Calculated properties

Task: estimate the PET-MAD-S 1.6 (machine-learned potential) result for ordered PbS0.5Te0.5 in R-3m.
Answer: formation energy -0.59 eV per atom